DFT results

* (-111)-oriented monoclinic HfO2 after surface hydroxylation (2.3 × 10¹⁴ terminal and 2.3 × 10¹⁴ bridging OH groups/cm²), surface Hf atom (bonded to 6 O, and to O of the adsorbate; 1.8 Å below the adsorbate-free surface's top heavy atom) beside intact adsorbed SiMe3(OH), at a coverage of 0.76/nm²: PBEsol ΔSCF on r²SCAN+rVV10 geometries (remark: its lab check passed, but had no case like this; its calibration, in a metal, may not carry over; less sure for a transition metal in a compound) BE(Hf 4f7/2) relative to E_vac of the surface prior to adsorption (single-line experimental calibration) 21.15 eV
* magnesium oxide, cobalt hopping between interstitial positions, path: the lowest for long-range travel, charge +1: DFT (r2SCAN) (remark: a rival form or path lies close; the supercell may bias an open shell's anisotropy; not checked against measurements) minimum eigenvalue of ΔPij = Pij(saddle) − ⟨Pij(ground state)⟩, averaged over orientations, P being the elastic dipole tensor (positive for expansion) -13.2 eV, intermediate principal value of the saddle-point elastic dipole tensor relative to the orientation-averaged ground state (positive = expansive) 3.4 eV, max. principal value of the migration dipole tensor, transition state minus orientational average of the ground state (> 0 for expansion) 12.1 eV